Computed values

According to Boltzmann equation in PET-MAD, on a structure that the potential relaxed and DFT didn't, Ba5In2Se8 (Cmcm) (temperature: 300) has a proportion of lattice thermal conductivity due to interband phonon tunnelling at 300 K (Boltzmann transport, machine-learned interatomic potential) of 23.20 %, a four-phonon scattering fraction for heat-carrying phonons at 300 K (BTE, MLIP) of 8.5 %, a MLIP-BTE mean free path Λ50 at 50% thermal conductivity accumulation at 300 K of 22.0 nm, a lattice contribution to the a-axis thermal conductivity at 300 K (MLFF + BTE) of 0.60 W/mK, a bb component of the lattice thermal conductivity tensor at 300 K (BTE with MLIP force constants) of 1.06 W/mK and a c-axis κ_lat at 300 K from Boltzmann transport with a machine-learned force field of 0.78 W/mK.

At the Boltzmann equation in PET-MAD, on a structure that the potential relaxed and DFT didn't level, tetragonal AlBe₂LiS₄ (I4̄) (temperature: 300) shows a proportion of lattice thermal conductivity due to interband phonon tunnelling at 300 K (Boltzmann transport, machine-learned interatomic potential) of 0.25 %, a four-phonon scattering fraction for heat-carrying phonons at 300 K (BTE, MLIP) of 6.0 %, a MLIP-BTE mean free path Λ50 at 50% thermal conductivity accumulation at 300 K of 131.4 nm, a lattice contribution to the a-axis thermal conductivity at 300 K (MLFF + BTE) of 39.73 W/mK, a bb component of the lattice thermal conductivity tensor at 300 K (BTE with MLIP force constants) of 39.73 W/mK and a c-axis κ_lat at 300 K from Boltzmann transport with a machine-learned force field of 33.59 W/mK.

According to Boltzmann equation in PET-MAD, on a structure that the potential relaxed and DFT didn't, Ag3Au3Ta2Te8 (R3m) (temperature: 300) has a proportion of lattice thermal conductivity due to interband phonon tunnelling at 300 K (Boltzmann transport, machine-learned interatomic potential) of 11.76 %, a four-phonon scattering fraction for heat-carrying phonons at 300 K (BTE, MLIP) of 35.7 %, a MLIP-BTE mean free path Λ50 at 50% thermal conductivity accumulation at 300 K of 35.1 nm, a lattice contribution to the a-axis thermal conductivity at 300 K (MLFF + BTE) of 0.65 W/mK, a bb component of the lattice thermal conductivity tensor at 300 K (BTE with MLIP force constants) of 0.65 W/mK and a c-axis κ_lat at 300 K from Boltzmann transport with a machine-learned force field of 0.69 W/mK.

According to Boltzmann equation in PET-MAD, on a structure that the potential relaxed and DFT didn't, SnAs3 (P2/m) (temperature: 300) has a proportion of lattice thermal conductivity due to interband phonon tunnelling at 300 K (Boltzmann transport, machine-learned interatomic potential) of 0.44 %, a four-phonon scattering fraction for heat-carrying phonons at 300 K (BTE, MLIP) of 11.1 %, a MLIP-BTE mean free path Λ50 at 50% thermal conductivity accumulation at 300 K of 67.1 nm, a lattice contribution to the a-axis thermal conductivity at 300 K (MLFF + BTE) of 6.76 W/mK, a bb component of the lattice thermal conductivity tensor at 300 K (BTE with MLIP force constants) of 24.52 W/mK and a c-axis κ_lat at 300 K from Boltzmann transport with a machine-learned force field of 2.45 W/mK.

According to Boltzmann equation in PET-MAD, on a structure that the potential relaxed and DFT didn't, CdSbP (P41212) (temperature: 300) has a proportion of lattice thermal conductivity due to interband phonon tunnelling at 300 K (Boltzmann transport, machine-learned interatomic potential) of 2.16 %, a four-phonon scattering fraction for heat-carrying phonons at 300 K (BTE, MLIP) of 12.5 %, a MLIP-BTE mean free path Λ50 at 50% thermal conductivity accumulation at 300 K of 153.0 nm, a lattice contribution to the a-axis thermal conductivity at 300 K (MLFF + BTE) of 5.05 W/mK, a bb component of the lattice thermal conductivity tensor at 300 K (BTE with MLIP force constants) of 5.05 W/mK and a c-axis κ_lat at 300 K from Boltzmann transport with a machine-learned force field of 4.00 W/mK.

According to Boltzmann equation in PET-MAD, on a structure that the potential relaxed and DFT didn't, orthorhombic CdHgMg₂S₄ (Amm2) (temperature: 300) has a proportion of lattice thermal conductivity due to interband phonon tunnelling at 300 K (Boltzmann transport, machine-learned interatomic potential) of 3.47 %, a four-phonon scattering fraction for heat-carrying phonons at 300 K (BTE, MLIP) of 14.8 %, a MLIP-BTE mean free path Λ50 at 50% thermal conductivity accumulation at 300 K of 14.9 nm, a lattice contribution to the a-axis thermal conductivity at 300 K (MLFF + BTE) of 4.88 W/mK, a bb component of the lattice thermal conductivity tensor at 300 K (BTE with MLIP force constants) of 4.32 W/mK and a c-axis κ_lat at 300 K from Boltzmann transport with a machine-learned force field of 2.58 W/mK.

According to Boltzmann equation in PET-OMat, on a structure that the potential relaxed and DFT didn't, monoclinic CsNiO₂ (C2/m) (temperature: 300) has a proportion of lattice thermal conductivity due to interband phonon tunnelling at 300 K (Boltzmann transport, machine-learned interatomic potential) of 7.45 %, a four-phonon scattering fraction for heat-carrying phonons at 300 K (BTE, MLIP) of 16.3 %, a MLIP-BTE mean free path Λ50 at 50% thermal conductivity accumulation at 300 K of 6.0 nm, a lattice contribution to the a-axis thermal conductivity at 300 K (MLFF + BTE) of 0.78 W/mK, a bb component of the lattice thermal conductivity tensor at 300 K (BTE with MLIP force constants) of 0.61 W/mK and a c-axis κ_lat at 300 K from Boltzmann transport with a machine-learned force field of 7.05 W/mK.

At the Boltzmann equation in PET-MAD, on a structure that the potential relaxed and DFT didn't level, triclinic Cu₂O₉Pb₈ (P1) (temperature: 300) shows a proportion of lattice thermal conductivity due to interband phonon tunnelling at 300 K (Boltzmann transport, machine-learned interatomic potential) of 48.02 %, a four-phonon scattering fraction for heat-carrying phonons at 300 K (BTE, MLIP) of 16.6 %, a MLIP-BTE mean free path Λ50 at 50% thermal conductivity accumulation at 300 K of 4.4 nm, a lattice contribution to the a-axis thermal conductivity at 300 K (MLFF + BTE) of 0.85 W/mK, a bb component of the lattice thermal conductivity tensor at 300 K (BTE with MLIP force constants) of 0.30 W/mK and a c-axis κ_lat at 300 K from Boltzmann transport with a machine-learned force field of 0.54 W/mK.